{"formula": "InLuO3", "sg": "R3c", "xc": "hybrid DFT (HSE06)", "shear modulus (Hill average) [GPa]": 68.67, "Young's modulus (Hill average) [GPa]": 181.1, "elastic constant C11 [GPa]": 285.7, "elastic constant C12 [GPa]": 148.4, "elastic constant C13 [GPa]": 110.5, "elastic constant C33 [GPa]": 214.6}
{"formula": "InCuBr4", "sg": "I-4", "xc": "PET-MAD-S 1.6 (machine-learned potential)", "shear modulus (Hill average) [GPa]": 5.88, "Young's modulus (Hill average) [GPa]": 14.78, "elastic constant C11 [GPa]": 13.53, "elastic constant C12 [GPa]": 5.14, "elastic constant C13 [GPa]": 10.61, "elastic constant C33 [GPa]": 20.46}
{"formula": "Mo2Sr2NO5", "sg": "P4/mmm", "xc": "MACE-MPA-0 (machine-learned potential)", "shear modulus (Hill average) [GPa]": 60.51, "Young's modulus (Hill average) [GPa]": 159.6, "elastic constant C11 [GPa]": 214.9, "elastic constant C12 [GPa]": 116.1, "elastic constant C13 [GPa]": 95.97, "elastic constant C33 [GPa]": 276.4}
{"formula": "Ga4Pd3Pt", "sg": "R3", "xc": "SevenNet-l3i5 (machine-learned potential)", "shear modulus (Hill average) [GPa]": 24.43, "Young's modulus (Hill average) [GPa]": 68.88, "elastic constant C11 [GPa]": 156.9, "elastic constant C12 [GPa]": 111.6, "elastic constant C13 [GPa]": 107.1, "elastic constant C33 [GPa]": 180.8}
{"formula": "MgY2SnO6", "sg": "P-6m2", "xc": "MACE-MPA-0 (machine-learned potential)", "shear modulus (Hill average) [GPa]": 54.16, "Young's modulus (Hill average) [GPa]": 144.0, "elastic constant C11 [GPa]": 204.8, "elastic constant C12 [GPa]": 124.9, "elastic constant C13 [GPa]": 97.26, "elastic constant C33 [GPa]": 218.1}
{"formula": "mercury tetraborate", "sg": "Cmcm", "xc": "SevenNet-0 (machine-learned potential)", "shear modulus (Hill average) [GPa]": 88.80, "Young's modulus (Hill average) [GPa]": 230.0, "Poisson's ratio (Hill average)": 0.295, "longitudinal speed of sound in a polycrystal [km/s]": 7.296, "transverse speed of sound in a polycrystal [km/s]": 3.933, "elastic Debye temperature [K]": 638.6}
{"formula": "wolframite-type iron vanadate", "sg": "P2/c", "xc": "SevenNet-l3i5 (machine-learned potential)", "shear modulus (Hill average) [GPa]": 56.75, "Young's modulus (Hill average) [GPa]": 153.0, "Poisson's ratio (Hill average)": 0.348, "longitudinal speed of sound in a polycrystal [km/s]": 7.289, "transverse speed of sound in a polycrystal [km/s]": 3.521, "elastic Debye temperature [K]": 541.1}
{"formula": "Ta2TiW2C5", "sg": "R3m", "xc": "SevenNet-l3i5 (machine-learned potential)", "shear modulus (Hill average) [GPa]": 114.8, "Young's modulus (Hill average) [GPa]": 305.3, "elastic constant C11 [GPa]": 458.7, "elastic constant C12 [GPa]": 214.3, "elastic constant C13 [GPa]": 241.2, "elastic constant C33 [GPa]": 392.7}
{"formula": "Ni4Cu3Co", "sg": "P4/mmm", "xc": "SevenNet-l3i5 (machine-learned potential)", "shear modulus (Hill average) [GPa]": 66.39, "Young's modulus (Hill average) [GPa]": 176.2, "elastic constant C11 [GPa]": 306.5, "elastic constant C12 [GPa]": 65.24, "elastic constant C13 [GPa]": 142.0, "elastic constant C33 [GPa]": 215.2}
{"formula": "calcium selenide", "sg": "P63/mmc", "xc": "DFT (PBEsol)", "shear modulus (Hill average) [GPa]": 32.46, "Young's modulus (Hill average) [GPa]": 80.44, "elastic constant C11 [GPa]": 88.50, "elastic constant C12 [GPa]": 35.02, "elastic constant C13 [GPa]": 24.72}
{"formula": "Sc2O", "sg": "P-3m1", "xc": "SevenNet-l3i5 (machine-learned potential)", "shear modulus (Hill average) [GPa]": 64.28, "Young's modulus (Hill average) [GPa]": 160.2, "elastic constant C11 [GPa]": 206.5, "elastic constant C12 [GPa]": 76.47, "elastic constant C13 [GPa]": 48.38, "elastic constant C33 [GPa]": 191.1}
{"formula": "full-Heusler Fe2TiGe", "xc": "DFT (r2SCAN)", "shear modulus (Hill average) [GPa]": 148.4, "Young's modulus (Hill average) [GPa]": 367.4, "elastic constant C11 [GPa]": 428.1, "elastic constant C12 [GPa]": 136.0, "elastic constant C44 [GPa]": 150.1}